First-principles data

We ran HSE06 on orthorhombic TaMn2As2F3 in Amm2 and found that its calculated E_gap is 0.0 eV.
We ran HSE06 on rhombohedral MgPbF6 in R3 and found that its calculated E_gap is 5.3 eV.